Calculated properties

formula	symmetry	theory	energy relative to the ordered P422 structure [meV per atom]
intermetallic Ag3AuIn8	I4/m	GGA-PBEsol	0.954